DFT results

1. La4P3S (Cmmm): r2SCAN+rVV10 plasma frequency along a 3.42 eV, plasma frequency along b 3.40 eV, plasma frequency along c 3.47 eV, highest plasma frequency of any direction 3.47 eV
2. trigonal dilithium hexafluorozirconate: HSE06 hybrid DFT theoretical least direct gap 9.14 eV